Computed values

compound	space group	case	theory	remark	ionisation energy [eV]
(1 1 0)-oriented Tm3Au3Sb4 surface	I-43d	-	r2SCAN	4f levels left out	4.63
SrGa2Te4	Cccm	(011) surface	r²SCAN+rVV10	-	5.68
(1 2 0)-oriented Zn4BeS5 surface	I-4	-	r2SCAN	-	6.41
(10-14)-oriented calcite-type gallium borate surface	-	-	r2SCAN	-	7.78